DFT results

mBJ gives PbPTe3 (P21/c) an average electron effective mass of 0.40 m_0. GFN1-xTB (tight binding) predicts that h-boron nitride (-1% uniaxial strain parallel to [1-100]) has an average electron effective mass of 0.71 m_0. revPBE+D3(BJ) gives ordered Mg0.25Cd0.25Zn0.5Se (P3m1) an average electron effective mass of 0.12 m_0. DFT (PBE) gives ordered KTa0.5Nb0.5O3 (R3m) an average electron effective mass of 0.62 m_0. DFT (PBEsol) gives Ge3CO8 (C2) an average electron effective mass of 0.49 m_0. DFT (PBEsol) predicts that MgCdW2O8 (P2) (+3.6% uniaxial strain along [001], other dimensions held) has an average electron effective mass of 2.49 m_0. DFT (PBE) gives Ge3Si3N8 (C2) (+2.4% biaxial strain in the (010) plane, other dimensions held) an average electron effective mass of 0.30 m_0. DFT (PBEsol) gives HfGe2SiO8 (Pmmm) (under 7.5 GPa) an average electron effective mass of 0.38 m_0. DFT-LDA gives Y3Sc2Al3N8 (Cm) an average electron effective mass of 0.67 m_0. DFT-LDA gives ZnAl2Se4 (I-4) an average electron effective mass of 0.17 m_0. Experimentally, unstrained HgTe (F-43m) has an electron mass of 0.031 m_e (conduction-band minimum at Gamma8). DFT (r2SCAN) predicts that cinnabar mercury(II) telluride ((0001) in-plane biaxial strain of +2%, no out-of-plane cell relaxation) has an average electron effective mass of 0.47 m_0. DFT (PBEsol) gives NaO (disodium peroxide) (Immm) (-2.4% (010) biaxial strain) an average electron effective mass of 0.75 m_0. AM05 gives β-NaFeO2-type magnesium silicon nitride an average electron effective mass of 0.36 m_0. DFT-LDA gives ordered W0.75Mo0.25Se1.5Te0.5 (Pmm2) (-1% uniaxial strain parallel to [001]) (remark: doubtful: the k-points may have missed a band edge, or a crossing of bands) an average electron effective mass of 0.61 m_0. DFT (PBEsol) predicts that the scandium lead niobium oxide ScPb2NbO6 (Pmm2) (remark: doubtful) has an average electron effective mass of 0.87 m_0. revPBE predicts that the yttrium zinc oxide Y2ZnO4 (R3m) has an average electron effective mass of 0.41 m_0.